First-principles data

Formula & Symmetry & Theory & Result \\
\hline
C$_8$H$_{24}$FeN$_2$Se$_{10}$Sn$_4$ & I$\bar{4}$ & r2SCAN+rVV10 & d$_{NN}$(H–C) 1.09 angstrom; d$_{NN}$(N–C) 1.49 angstrom; d$_{NN}$(Fe–Se) 2.42 angstrom; d$_{NN}$(Sn–Se) 2.49 angstrom \\
RuPdPt$_6$ & P4/mmm & r²SCAN & nearest-neighbour Pt–Pt distance 2.75 angstrom; d$_{NN}$(Ru–Pt) 2.75 angstrom; d$_{NN}$(Pd–Pt) 2.78 angstrom \\
SrScF5 & Immm & r²SCAN & d$_{NN}$(Sc–F) 1.98 angstrom; d$_{NN}$(Sr–F) 2.36 angstrom \\
Ba4AgAuO & Cmcm & r²SCAN & d$_{NN}$(Ba–O) 2.58 angstrom; d$_{NN}$(Ba–Au) 3.25 angstrom; d$_{NN}$(Ba–Ag) 3.49 angstrom \\
Y$_6$MnS$_8$ & Fm$\bar{3}$m & r²SCAN & d$_{NN}$(Mn–S) 2.65 angstrom; d$_{NN}$(Y–S) 2.75 angstrom \\
CaLa$_2$Y$_3$Te$_6$ & C2/m & r2SCAN+rVV10 & d$_{NN}$(Y–Te) 3.02 angstrom; d$_{NN}$(Ca–Te) 3.12 angstrom; d$_{NN}$(La–Te) 3.18 angstrom \\
V2MnGe & Ama2 & r²SCAN & d$_{NN}$(V–Mn) 2.33 angstrom; nearest-neighbour V–V distance 2.35 angstrom; d$_{NN}$(Mn–Ge) 2.62 angstrom \\
InTiVF$_6$ & C2/c & r2SCAN+U & d$_{NN}$(Ti–F) 1.98 angstrom; d$_{NN}$(V–F) 2.08 angstrom; d$_{NN}$(In–F) 2.73 angstrom \\